DFT results

Crystal, Symmetry, Method, Remark, Result
Pb5C4Ge, R3m, MACE-MPA-0 (machine-learned potential), doubtful: it includes the strain energy of another functional's geometry, E_f 1.2 eV atom⁻¹
Si3Ge2Sn, P3m1, r²SCAN, doubtful, electron effective mass m* 0.15 m_e